DFT results

transition-state theory on rev-vdW-DF2//r²SCAN+rVV10 gives the reaction Mo(CO)6 → Mo(CO)5* + CO* at a full inhibitor layer of pivalic acid (bound by tBuCOOH → C5H9O2* + ½ H2; 3.9 per nm²), less one molecule per cell, on clean TiN(100) (1.78 nm² supercell, gas pressure 10 Pa) (remark: not checked against measurements; its electronic state is in doubt; with estimated vibrations) an Arrhenius E$_a$ of the reaction from the adsorbed state at 250 °C of 2.98 eV, a decadic logarithm of the rate coefficient in s⁻¹ for reaction out of the adsorbed state at 250 °C of -18.1 and a log10 of the backward rate constant (s⁻¹) at 250 °C of -8.9.
transition-state theory on rev-vdW-DF2//r²SCAN+rVV10 predicts that the reaction C7H18NSi* + H2 → SiMe3(NEt2) + H* at a full inhibitor layer of (diethylamino)trimethylsilane (bound by SiMe3(NEt2) → SiC7H18N* + ½ H2; 1.9 per nm²) on bare Ru(0001) (1.57 nm² cell, gas at 10 Pa) (remark: r2SCAN+rVV10 missed its lab check on layers' densities and losses; includes a rearrangement of the surface; the adsorbed molecule has a nearly broken bond; the saddle covers only part of the step) has an Arrhenius E$_a$ of the reaction from the adsorbed state at 250 °C of 0.03 eV and a decadic logarithm of the rate coefficient in s⁻¹ for reaction out of the adsorbed state at 250 °C of 12.8.
transition-state theory on rev-vdW-DF2//r²SCAN+rVV10 gives the reaction N-H* + MoOCl4 → N-MoOCl3* + HCl on α-cristobalite SiO$_2$(101) with a surface NH$_2$ density of 4.9 nm⁻² (1.63 nm² supercell, gas pressure 10 Pa) (remark: this method missed its lab check on sticking probabilities; the slab has a lower form; the surface is metastable, as it has a lower form) an Arrhenius E$_a$ of the reaction from the adsorbed state at 250 °C of 0.66 eV, a decadic logarithm of the rate coefficient in s⁻¹ for reaction out of the adsorbed state at 250 °C of 5.8 and a base-10 logarithm of the reactive sticking coefficient, 250 °C of -2.6.
transition-state theory on optB88-vdW//r²SCAN+rVV10 gives the reaction RuCpEt(CO)2 → C9H9O2Ru* + H* (by C-H scission; RuCpEt(CO)2 = dicarbonyl(cyclopentadienyl)(ethyl)ruthenium) on clean Co(0001) surface (0.84 nm² supercell, gas pressure 10 Pa) (remark: r2SCAN+rVV10 missed its lab check on sticking probabilities; with estimated vibrations) an Arrhenius E$_a$ of the reaction from the adsorbed state at 250 °C of 0.21 eV, a decadic logarithm of the rate coefficient in s⁻¹ for reaction out of the adsorbed state at 250 °C of 11.5, a log10 of the backward rate constant (s⁻¹) at 250 °C of 10.4 and a base-10 logarithm of the reactive sticking coefficient, 250 °C of 0.0.
transition-state theory on ωB97M-V//r²SCAN+rVV10 gives the reaction N-H* + HfCl4 → N-HfCl3* + HCl at a full inhibitor layer of phenol (bound by phenol → C6H5O* + H*; 1.7 per nm²), less one molecule per cell, on amorphous Si3N4 with 4.3 NH2 and 4.3 NH per nm² (1.16 nm² cell, gas at 10 Pa) (remark: not checked against measurements; its edge-sharing tetrahedra may be unusually reactive; one patch of a glass that a learned potential made; the slab has a lower form; with estimated vibrations) an Arrhenius E$_a$ of the reaction from the adsorbed state at 250 °C of 0.31 eV, a decadic logarithm of the rate coefficient in s⁻¹ for reaction out of the adsorbed state at 250 °C of 10.2 and a base-10 logarithm of the reactive sticking coefficient, 250 °C of 0.0.
transition-state theory on HSE06-D3(BJ)//r²SCAN+rVV10 predicts that the reaction O-H* + LaCp3 → O-La(C5H5)2* + CpH (LaCp3 = tris(cyclopentadienyl)lanthanum) at a full inhibitor layer of (dimethylamino)trimethylsilane (bound by SiMe3(NMe2) + H* → SiC3H9* + C2H7N; 2.5 per nm²) on amorphous HfO$_2$ with 6.7×10¹⁴ OH/cm² (1.19 nm² supercell, gas pressure 10 Pa) (remark: not checked against measurements; one patch of a glass that a learned potential made; with estimated vibrations) has an Arrhenius E$_a$ of the reaction from the adsorbed state at 250 °C of 2.13 eV, a decadic logarithm of the rate coefficient in s⁻¹ for reaction out of the adsorbed state at 250 °C of -9.0, a log10 of the backward rate constant (s⁻¹) at 250 °C of 8.9 and a base-10 logarithm of the reactive sticking coefficient, 250 °C of -15.7.
transition-state theory on rev-vdW-DF2//r²SCAN+rVV10 gives the reaction [C2H2N3]* + Ru(tmm)(CO)3 → [C2H2N3]Ru(tmm)(CO)2* + CO (Ru(tmm)(CO)3 = tricarbonyl(trimethylenemethane)ruthenium) at a full inhibitor layer of 1,2,4-triazole (bound by triazole → C2H2N3* + ½ H2; 5.4 per nm²) on clean Cu(111) surface (1.48 nm² supercell, gas pressure 10 Pa) (remark: not checked against measurements; an unconfirmed saddle; with estimated vibrations) an Arrhenius E$_a$ of the reaction from the adsorbed state at 250 °C of 1.24 eV, a decadic logarithm of the rate coefficient in s⁻¹ for reaction out of the adsorbed state at 250 °C of 0.7, a log10 of the backward rate constant (s⁻¹) at 250 °C of 6.4 and a base-10 logarithm of the reactive sticking coefficient, 250 °C of -14.0.
transition-state theory on HSE06-D3(BJ)//r²SCAN+rVV10 gives the reaction Ru(EtCp)* + H2 → RuH(EtCp)* + H* (with that H on an atom that held the fragment) on amorphous MoO3 with 4.1 OH per nm² (a model of molybdenum's native oxide), carrying the product of O-H* + Ru(EtCp)(NC4H4) → O-Ru(EtCp)* + pyrrole (1.46 nm² cell, gas at 10 Pa) (remark: not checked against measurements; from a constrained structure, not a true saddle; one patch of a glass that a learned potential made; the precursor's own reaction is doubtful; with estimated vibrations) an Arrhenius E$_a$ of the reaction from the adsorbed state at 250 °C of 0.75 eV, a decadic logarithm of the rate coefficient in s⁻¹ for reaction out of the adsorbed state at 250 °C of 3.7, a log10 of the backward rate constant (s⁻¹) at 250 °C of 1.8 and a log10(forward TOF / s⁻¹) at 250 °C, without the back reaction of -3.3.
transition-state theory on optB88-vdW//r²SCAN+rVV10 gives the reaction MoCl3(μ-O)* + H2 → MoHCl2(μ-O)* + HCl on Si(100)-(2×1), with one H on each dimer atom, carrying the product of MoOCl4 → MoOCl3* + Cl* (opening one of the surface's Si-Si bonds) (1.18 nm² supercell, gas pressure 10 Pa) (remark: not checked against measurements; a lower path may exist; the precursor's own reaction is doubtful) an Arrhenius E$_a$ of the reaction from the adsorbed state at 250 °C of 0.99 eV, a decadic logarithm of the rate coefficient in s⁻¹ for reaction out of the adsorbed state at 250 °C of 0.5 and a base-10 logarithm of the reactive sticking coefficient, 250 °C of -12.3.
transition-state theory on rev-vdW-DF2//r²SCAN+rVV10 predicts that the reaction O-H* + AsH3 → O-AsH2* + H2 (with that O pulled off the surface in the product's settled form, so that the unit has no bond to the surface) on amorphous Al2O3 with 7.2 OH per nm² (1.11 nm² cell, gas at 10 Pa) (remark: this method missed its lab check on sticking probabilities; a lower path may exist; one patch of a glass that a learned potential made; the slab has a lower form) has an Arrhenius E$_a$ of the reaction from the adsorbed state at 250 °C of 1.66 eV, a decadic logarithm of the rate coefficient in s⁻¹ for reaction out of the adsorbed state at 250 °C of -4.9 and a base-10 logarithm of the reactive sticking coefficient, 250 °C of -17.7.
transition-state theory on r²SCAN+rVV10 predicts that the reaction [C6H12BO2]* + MoO2Cl2 → Cl* + [C6H12BO2]MoO2Cl* at a full inhibitor layer of pinacolborane (bound by HBpin → BC6H12O2* + ½ H2; 2.6 per nm²) on clean Mo(110) surface (1.54 nm² supercell, gas pressure 10 Pa) (remark: not checked against measurements; from a constrained structure, not a true saddle; the adsorbed precursor is ionized, so this holds only at about one per cell; the top may be a constrained point on the way into the layer; with estimated vibrations) has an Arrhenius E$_a$ of the reaction from the adsorbed state at 400 °C of 1.11 eV, a log10 of the prefactor of the reaction from the adsorbed state in s⁻¹ at 400 °C of 12.2 and a decadic logarithm of the rate coefficient in s⁻¹ for reaction out of the adsorbed state at 400 °C of 3.9.
transition-state theory on rev-vdW-DF2//r²SCAN+rVV10 gives the reaction C2H3O2* + H2 → AcOH + H* at a full inhibitor layer of acetic acid (bound by AcOH → C2H3O2* + H*; 3.2 per nm²) on bare C54-phase TiSi$_2$(001) (1.57 nm² supercell, gas pressure 10 Pa) (remark: r2SCAN+rVV10 missed its lab check on layers' densities and losses; other bonds change too; the saddle covers only part of the step; the slab has a lower form) an Arrhenius E$_a$ of the reaction from the adsorbed state at 250 °C of 0.91 eV, a decadic logarithm of the rate coefficient in s⁻¹ for reaction out of the adsorbed state at 250 °C of 2.8, a log10 of the backward rate constant (s⁻¹) at 250 °C of 11.5 and a base-10 logarithm of the reactive sticking coefficient, 250 °C of -11.1.
transition-state theory on r²SCAN+rVV10 predicts that the reaction [C6H6N]* + WF6 → F* + [C6H6N]WF5* at a full inhibitor layer of aniline (bound by aniline → C6H6N* + ½ H2; 2.7 per nm²) on bare W(110) (1.48 nm² cell, gas at 10 Pa) (remark: not checked against measurements; from a constrained structure, not a true saddle; the adsorbed precursor is ionized, so this holds only at about one per cell; with estimated vibrations) has an Arrhenius E$_a$ of the reaction from the adsorbed state at 400 °C of 1.25 eV, a log10 of the prefactor of the reaction from the adsorbed state in s⁻¹ at 400 °C of 12.2, a decadic logarithm of the rate coefficient in s⁻¹ for reaction out of the adsorbed state at 400 °C of 2.9 and a log10(forward TOF / s⁻¹) at 400 °C, without the back reaction of -0.7.
transition-state theory on rev-vdW-DF2//r²SCAN+rVV10 predicts that the reaction MoO2Br* + H2 → MoHO2* + HBr on Cu$_2$O(100) terminated by 5.6 bridging OH per nm² (native Cu oxide model) with the chemisorbed product of MoO$_2$Br$_2$ at O-H*, namely O-MoO$_2$Br*, after HBr is eliminated (1.43 nm² supercell, gas pressure 10 Pa) (remark: not checked against measurements) has an Arrhenius E$_a$ of the reaction from the adsorbed state at 250 °C of 1.39 eV, a decadic logarithm of the rate coefficient in s⁻¹ for reaction out of the adsorbed state at 250 °C of -3.4, a log10 of the backward rate constant (s⁻¹) at 250 °C of 9.8, an Arrhenius activation energy of the gaseous product's desorption step, 250 °C of 0.22 eV, a decadic logarithm of the rate constant for release of the gaseous product from the surface in s⁻¹ at 250 °C of 12.4 and a base-10 logarithm of the reactive sticking coefficient, 250 °C of -15.6.
transition-state theory on HSE06-D3(BJ)//r²SCAN+rVV10 gives the reaction Mo(PhEt)* + H2 → Mo(H2)* + PhEt on amorphous WO3 with 4.1 OH per nm² (a model of tungsten's native oxide), carrying the product of Mo(PhEt)2 → Mo(PhEt)* + PhEt (1.46 nm² supercell, gas pressure 10 Pa) (remark: not checked against measurements; a lower path may exist; from a constrained structure, not a true saddle; one patch of a glass that a learned potential made; the precursor's own reaction is doubtful; with estimated vibrations) an Arrhenius E$_a$ of the reaction from the adsorbed state at 250 °C of 1.36 eV, a decadic logarithm of the rate coefficient in s⁻¹ for reaction out of the adsorbed state at 250 °C of -1.0 and a base-10 logarithm of the reactive sticking coefficient, 250 °C of -13.8.
transition-state theory on rev-vdW-DF2//r²SCAN+rVV10 gives the reaction Si-H* + MoO2Cl2 → Si-(MoO2Cl2·H)* on Si$_{0.5}$Ge$_{0.5}$(100)(2×1) at 1 ML H coverage (one H on each dimer atom) (1.22 nm² supercell, gas pressure 10 Pa) (remark: this method missed its lab check on sticking probabilities; one random arrangement of the alloy; with estimated vibrations) an Arrhenius E$_a$ of the reaction from the adsorbed state at 250 °C of 0.57 eV, a decadic logarithm of the rate coefficient in s⁻¹ for reaction out of the adsorbed state at 250 °C of 6.7, a log10 of the backward rate constant (s⁻¹) at 250 °C of 5.5 and a log10(forward TOF / s⁻¹) at 250 °C, without the back reaction of -3.0.